Simulation summary

formula; case; method; remark; infrared intensity (per cell, field normal to the surface) [km/mol]
H/Si(100)-(2×1) at 1 ML coverage (one H on each dimerized Si); "band of the antisymmetric deformation of CH3 bonded to N (mixed with the antisymmetric deformation of CH3 bonded to C; 6 modes per cell) at the reacting site after the step Si-H* + Hf(NEtMe)4 → Si-Hf(NEtMe)3* + HNEtMe, simulation cell of 1.2 nm²"; PBEsol; "not checked against measurements; the product may have lower forms"; 22